formula; functional; B–Br bond distance (reacting bond, first reactant) [Å]; Mayer's bond order for the reacting boron-bromine bond in the first-listed reactant; Hirshfeld partial charge on the B atom of the first reactant [e]
the gas-phase insertion BBr3 + SiF2 → BBr2SiBrF2; ωB97X-D3(BJ); 1.89; 1.38; 0.09